Calculated properties

With r²SCAN, we obtain for tetragonal ordered CoIn0.2Al0.8 [P4/mmm] a volume scaling exponent of the magnetic moment of 4.51 and a bulk modulus B of 157 GPa. With r²SCAN, we obtain for Fe2Pt3Cu [P4/mmm] a volume scaling exponent of the magnetic moment of 0.41 and a bulk modulus B of 214 GPa.